First-principles data

Within PBEsol, SrGaAlSe₄ (P4/nbm) is found to have an elastic stiffness c13 of 17.80 GPa, an elastic stiffness c33 of 93.94 GPa, an elastic stiffness c44 of 19.66 GPa, a ν_VRH of 0.248, a speed of sound (longitudinal, polycrystalline) of 3.674 km s⁻¹ and a polycrystalline transverse sound velocity of 2.125 km s⁻¹.
the (110) NbPd₂ surface (I4/mmm) (4.7 Å film) was studied in SCAN+rVV10, where its calculated E_gap equals 0.00 eV.
Vanadium incorporated on the Si sublattice (site 2 of 2) in silicon dioxide (C2/c) (1 in 18) was studied in DD-RSH-CAM, where its calculated widest DOS gap near the Fermi level EF equals 8.055 eV, its calculated HOMO-LUMO gap equals 8.055 eV, its total spin magnetic moment of the cell equals 1 Bohr magnetons and its highest spin magnetic moment among all atomic sites equals 0.825 Bohr magnetons. Measurements on undoped SiO2 (amorphous, fused silica) find a band gap of 9.0 eV (298 K).
Within r2SCAN+SOC, the (010) Sc₃SiTe₂ surface (C2/m) (12.0 Å film) is found to have a work function of 3.71 eV.
Within r²SCAN, the (311) Mn₃Pt surface (Pm-3m) (4.3 Å film) (remark: doubtful) is found to have a work function of 3.83 eV.
Within PBEsol, a neutral Ga vacancy (site 4 of 5) in ordered In₀.₃₇₅Ga₀.₆₂₅N (Pm) (32-atom cell, from the pure elements) is found to have a formation enthalpy of 7.45 eV.
Ba substituting for K (9-fold site) in K2HZnSbS4 (P-1) (1 in 8) was studied in HSE06 (remark: doubtful: a missing or small moment may come from starting with too little spin, or none), where its substitutional energy equals -0.46 eV.
The (110) surface of Y4Au3Zn (P4/mmm) (7.5 Å film) was studied in vdW-DF-cx (remark: doubtful: it includes the strain energy of another functional's geometry), where its E_surf equals 1.45 J m-2.
Within HSE03, the (110) BaSrIn surface (F-43m) (5.8 Å film) is found to have a work function of 2.53 eV.
Within r²SCAN, the (110) Pd₄NiIn₅ surface (P4/mmm) (9.0 Å film) is found to have an average nearest-neighbor distance of 2.726 Å, an extent of the slab's atomic coordinates along the surface normal of 7.170 Å and a minimum nearest-neighbour distance of 2.569 Å.
Within PBEsol, CoAg₃Cu₂ (C2/m) is found to have a bulk modulus of 142 GPa.
Within HSE06, the (110) surface of Fr2NaFeCl6 (Fm-3m) (14.6 Å film) is found to have an ionization potential of 7.47 eV.
Pd₄Cu₃Ga₂ (P-3m1) was studied in PET-OMat-S (machine-learned potential), where its formation energy equals -0.41 eV per atom.
Cd₅STe₂Se₂ (C2/m) was studied in MACE-MPA-0 (machine-learned potential) (remark: doubtful: the cell and its end members may not have kept one structure), where its energy of mixing ΔE_mix (reference states: Cd₅SSe₄ and Cd₅STe₄, both in space group I4/m) equals 11.53 meV atom⁻¹.
Within HSE06, H₄MnPO₅F (P-1) is found to have a calculated widest DOS gap near the Fermi level EF of 5.102 eV, a calculated HOMO-LUMO gap of 5.102 eV and a highest spin magnetic moment among all atomic sites of 4.627 Bohr magnetons.
LaAg2Sn2 (P4/nmm) was studied in PBEsol, where its near-Fermi-level density of states (DOS, window half-width ≈ 0.4 eV) equals 0.389 states/eV per atom.